rs-MgO (16-f.u. supercell, 2 Mg replaced with Be), -1% biaxially strained (111) film modeled by one SQS, P1 space group, pseudocubic axes ordered a ≤ b ≤ c / LDA (remark: not checked against measurements; includes local shifts around the defects) / mean Mg polar displacement along the a axis: 0.024 Å / average b-axis polar displacement of magnesium atoms: 0.024 Å / average polar displacement of Mg along c: 0.008 Å / ionic polarisation using formal charges: 17.7 μC/cm2
rs-MgO (16-f.u. supercell, 4 Mg replaced with Be), one special quasirandom structure, (001) film biaxially strained by +1%, space group P1, pseudocubic a ≤ b / LDA (remark: not checked against measurements; includes local shifts around the defects) / mean Mg polar displacement along the a axis: 0.049 Å / average b-axis polar displacement of magnesium atoms: 0.052 Å / average polar displacement of Mg along c: 0.064 Å / ionic polarisation using formal charges: 50.8 μC/cm2
rs-MgO (16-f.u. supercell, 1 Mg replaced with Be), (111) film at +1% biaxial strain, space group Cm, pseudocubic axes a ≤ b ≤ c / r2SCAN+rVV10 (remark: not checked against measurements; includes local shifts around the defects) / mean Mg polar displacement along the a axis: 0.018 Å / average b-axis polar displacement of magnesium atoms: 0.019 Å / average polar displacement of Mg along c: 0.019 Å / ionic polarisation using formal charges: 12.0 μC/cm2
periodic (001) heterostructure of alternating B1-phase MgO and BeO layers, 5 and 1 cation planes in turn, stress-free, space group Pmc21, pseudocubic axes a ≤ b / LDA (remark: not checked against measurements; functionals give different space groups) / mean Mg polar displacement along the a axis: 0.000 Å / average b-axis polar displacement of magnesium atoms: 0.051 Å / average polar displacement of Mg along c: 0.000 Å / ionic polarisation using formal charges: 17.7 μC/cm2
rs-MgO (16-f.u. supercell, 4 Mg replaced with Be), one quasi-random cell, (111) film clamped to the lattice of TiN, space group P1, pseudocubic axes a ≤ b ≤ c / r2SCAN+rVV10 (remark: not checked against measurements; for one orientation of the dopants; includes local shifts around the defects) / mean Mg polar displacement along the a axis: 0.048 Å / average b-axis polar displacement of magnesium atoms: 0.055 Å / average polar displacement of Mg along c: 0.076 Å / ionic polarisation using formal charges: 53.7 μC/cm2
rs-MgO (16-f.u. supercell, 3 Mg replaced with Be), single stress-free SQS cell, P1, axes a_pc ≤ b_pc ≤ c_pc / r2SCAN+rVV10 (remark: not checked against measurements; includes local shifts around the defects) / mean Mg polar displacement along the a axis: 0.019 Å / average b-axis polar displacement of magnesium atoms: 0.015 Å / average polar displacement of Mg along c: 0.043 Å / ionic polarisation using formal charges: 23.0 μC/cm2
a (111) superlattice of rock-salt MgO and BeO, 4 and 2 cation planes in turn, stress-free, space group Cm, pseudocubic axes a ≤ b ≤ c / PBEsol (remark: not checked against measurements; the rock-salt cell is partly reconstructed; functionals give different space groups) / mean Mg polar displacement along the a axis: 0.038 Å / average b-axis polar displacement of magnesium atoms: 0.129 Å / average polar displacement of Mg along c: 0.003 Å / ionic polarisation using formal charges: 43.5 μC/cm2
rs-MgO (16-f.u. supercell, 4 Mg replaced with Be), one quasi-random cell, (001) film clamped to the lattice of VN, space group P1, pseudocubic axes a ≤ b / PBEsol (remark: not checked against measurements; includes local shifts around the defects) / mean Mg polar displacement along the a axis: 0.033 Å / average b-axis polar displacement of magnesium atoms: 0.038 Å / average polar displacement of Mg along c: 0.090 Å / ionic polarisation using formal charges: 48.5 μC/cm2
rock-salt MgO with 4 Ba for Mg in 16 formula units, one quasi-random cell, stress-free, space group P1, pseudocubic axes a ≤ b ≤ c / r2SCAN+rVV10 (remark: not checked against measurements; the rock-salt cell is probably only metastable; the rock-salt cell is partly reconstructed; includes local shifts around the defects) / mean Mg polar displacement along the a axis: 0.011 Å / average b-axis polar displacement of magnesium atoms: 0.179 Å / average polar displacement of Mg along c: 0.141 Å / ionic polarisation using formal charges: 27.8 μC/cm2
rock-salt MgO with 5 Be for Mg in 16 formula units, lowest arrangement found, stress-free, space group P1, pseudocubic axes a ≤ b ≤ c / r2SCAN+rVV10 (remark: not checked against measurements; the rock-salt cell is probably only metastable; includes local shifts around the defects) / mean Mg polar displacement along the a axis: 0.043 Å / average b-axis polar displacement of magnesium atoms: 0.049 Å / average polar displacement of Mg along c: 0.085 Å / ionic polarisation using formal charges: 68.2 μC/cm2